Computed values

Cd2SnSiP4 (I-4) by G0W0 with spin-orbit coupling -> calculated E_g 1.95 eV